Simulation summary

tetragonal ordered Mg0.5Zn0.5SnAs2 (I-4) | HISS | computed bandgap: 1.35 eV
orthorhombic TiGeSi2O8 (Immm), -0.8% biaxial strain in the (001) plane | DSH | computed minimum vertical band gap: 5.015 eV